Task: estimate the r²SCAN with HSE06 band edges result for the Ir(Ce) defect in cubic CeO2 (growth conditions chosen to minimise the dopant's formation energy, chemical potentials of -0.66 eV (Ir) and -8.97 eV (Ce) referenced to the elements) (remark: not checked against measurements).
Answer: formation energy with Fermi level at valence band top (charge +6) -4.06 eV, formation energy with Fermi level at valence band top (charge +4) -2.61 eV, formation energy with Fermi level at valence band top (charge +3) -1.52 eV, formation energy with Fermi level at valence band top (charge +2) -0.39 eV, formation energy with Fermi level at valence band top (charge +1) 0.77 eV and formation energy with Fermi level at valence band top (charge 0) 3.01 eV

Task: estimate the r²SCAN with HSE06 band edges result for the Bi(Nb) defect in B-Nb2O5 (C2/c) (remark: such peaks were too low in GaN).
Answer: emission peak if radiative (hole capture at charge -2) 1.51 eV

Q: What does r²SCAN+rVV10 give for the band of the Si-O stretch of OH bonded to Hf and Si (one mode per cell) at the reacting site before the step O-Hf(OMe)3* → O-HfH(OMe)2* + H2C=O (earlier: Hf(OMe)4 monomer binds at O-H and loses OMe as MeOH) on α-cristobalite SiO2(101) surface with 4.9 single silanol groups per nm² (cell covering 1.6 square nanometres) (remark: not checked against measurements)?
A: The infrared intensity (per cell, field normal to the surface) is 59 km/mol.

Q: What does PBEsol give for Sn on the Ti site at the (131) twin boundary in C54 TiSi2 (solute coverage of one atom per 0.73 nm², a < b < c setting) (remark: not checked against measurements; may depend strongly on the coverage)?
A: The Rice-Wang change in the work of separation per solute atom (negative if embrittling) (solute left where the cleavage finds it) is -1.32 eV.

Q: What does r²SCAN+rVV10 give for the reaction N2H4 → NHNH2* + H* (dissociative adsorption) on Al(111) surface, no adsorbates or surface termination groups (cell cross-section 1.10 nm² parallel to the surface)?
A: The H-N distance at the transition state (a bond that the reaction breaks) is 1.49 Å and the lower bound on the transition state's imaginary frequency is 1213 cm-1.

Q: What does r²SCAN give for a Zn atom (bonded to 4 O; 2.43 Å from the defect) at interstitial H (charge -1; as a hydroxyl; nearest metals Zn at 2.4 Å, In at 2.6 Å, In at 2.7 Å, In at 3.0 Å and In at 3.3 Å) in amorphous multicomponent oxide with In, Ga and Zn cations in a mole ratio of 4:1:1 (remark: such values missed their lab check; a learned potential made the glass; metals trap two of the electrons, and in HSE06 such forms are almost never as stable as charge +1; includes a lasting rearrangement of the glass)?
A: The quadrupole coupling C_Q of ⁶⁷Zn is 24.0 MHz and the field-gradient asymmetry η is 0.72.

Q: What does RPBE//r²SCAN+rVV10 give for the reaction HBr(g) → Br(surface) + 1/2 H2(g) on CoSi2(111) (Si/Co/Si trilayer termination) + 16.4 Br/nm² (adsorbed on the bare surface) (simulation cell with a 1.10 nm² cross-section parallel to the surface) (remark: not checked against measurements; a rebuilt layer, which a real surface needn't reach; r2SCAN+rVV10's magnetism here may be an artefact)?
A: The mean reaction energy (from zero up to this coverage) is -0.23 eV.

Q: What does r²SCAN with HSE06 band edges give for the Sn(In) defect in ordered In0.5Al0.5P (P-4m2) (remark: a further charge may be stable; this method missed its lab check)?
A: The highest stable charge is 1 e and the lowest stable charge is 0.00 e.

Q: What does G0W0@ωB97X-D3(BJ)//ωB97X-D3(BJ) give for gaseous MoCp2Cl2 (name: dichlorobis(cyclopentadienyl)molybdenum) (remark: not checked against measurements)?
A: The binding energy of occupied level 13 (counted from the highest, with levels of like energy grouped) is 14.0 eV, the binding energy of occupied level 14 (counted from the highest, with levels of like energy grouped) is 14.6 eV, the binding energy of occupied level 15 (counted from the highest, with levels of like energy grouped) is 14.7 eV, the binding energy of occupied level 16 (counted from the highest, with levels of like energy grouped) is 18.3 eV, the binding energy of occupied level 17 (counted from the highest, with levels of like energy grouped) is 18.6 eV and the binding energy of occupied level 18 (counted from the highest, with levels of like energy grouped) is 19.1 eV.

Task: estimate the optB88-vdW//rev-vdW-DF2 result for the reaction CH4* → CH3* + H* on Si-terminated IrSi(011) (axes b < a < c) precovered with 10.2 F per nm² (1.57 nm² cell) (remark: the same calculation in rev-vdW-DF2 missed its lab check on clean surfaces' barriers; the layer has a lower arrangement that the search missed; the surface itself rearranges; the layer rearranges into a lower form than its reference; the search may have missed a lower arrangement of the layer; may include a further rebuilding of the surface; a reactant or product has no intact minimum).
Answer: energy of the transition state relative to the gas-phase reactant 1.04 eV and energy of the transition state less that on the clean surface, both relative to the gas 0.01 eV

Task: estimate the r²SCAN result for FeAl (Pm-3m) (under [111] uniaxial tensile stress) (remark: a lower, probably false magnetic state was set aside; run without spin, though a magnetic state lies lower at the highest stress; past the first instability in r2SCAN).
Answer: true tensile stress (at 17.5% tensile strain) 30.4 GPa, true tensile stress (at 20% tensile strain) 30.8 GPa, true tensile stress (at 22.5% tensile strain) 31.3 GPa, true tensile stress (at 25% tensile strain) 31.6 GPa, true tensile stress (at 27.5% tensile strain) 31.6 GPa and true tensile stress (at 30% tensile strain) 31.4 GPa

Q: What does r²SCAN give for the Mn(B) defect in Al7BN8 (Cm) (atomically ordered alloy)?
A: The unpaired electrons (charge +2) is 2, the unpaired electrons (charge +1) is 3, the unpaired electrons (charge 0) is 4, the unpaired electrons (charge -1) is 5, the local moment on the Mn atom (charge +2, in its PAW sphere) is 1.99 μB and the local moment on the Mn atom (charge +1, in its PAW sphere) is 2.83 μB.

Q: What does r²SCAN-D4/SMD//B3LYP-D4 give for acid hydrolysis of the Ga–O bond in the Ga2O3 cluster model Ga(OH)F(H2O)-OGa(OH)2(H2O) by aqueous H3O⁺ (explicit solvation by 3 extra waters, 1 molar etchant, hydrolytic mechanism) (remark: this method missed its lab check; the change with temperature is unreliable; the metal has fewer neighbors than in many solids, so may react far more easily than its film; the metal may hold too few waters; ωB97M-V's barriers on metals are below measured ones; forms with a further bridge, which can be much lower, were left out)?
A: The log10 of the Eyring rate per bond in s⁻¹ (80 °C, 1 mol/L of etchant) is 5.4 and the log10 of the Eyring rate per bond in s⁻¹ (160 °C, 1 mol/L of etchant) is 6.6.

Task: estimate the B3LYP-D4/C-PCM result for the intermediate in the aqueous cleavage of the Ge-Ge bond of Ge(GeH3)2(OH)-GeH3 (a cluster model of germanium) by water (helped by H3PO4) (3 further explicit waters, etchant at 1 mol/L, direct path with no adduct; at this point: with the bond broken and a new group on the center).
Answer: Ge-Ge distance (bond to the leaving group) 4.245 Å

Task: estimate the transition-state theory on PBEsol result for one Sn adatom at the A step of Pt(111), the step with a square microfacet (remark: the same calculation in r2SCAN+rVV10 missed its lab check on barriers; the prefactor is assumed, and may be tenfold off).
Answer: rate per path of descending the step by exchange (25 °C) 33 s⁻¹, rate per path of descending the step by exchange (100 °C) 4700 s⁻¹, rate per path of descending the step by exchange (250 °C) 1.3e+06 s⁻¹ and rate per path of descending the step by exchange (400 °C) 3.1e+07 s⁻¹

Task: estimate the r²SCAN result for V_O defect in the interface region of a-ZrO2 on a-Al2O3 (at a depth of 5.2 Å in amorphous Al2O3 from interface 1, 3-fold coordinated by Al) (remark: one site in one model; a metastable level in HSE06; a nearby site is lower; a lower state of another sort isn't counted; a lower structure may be missing; the same calculation in HSE06 missed its lab check).
Answer: transition level above valence band of amorphous ZrO2 (+2/+1) 1.92 eV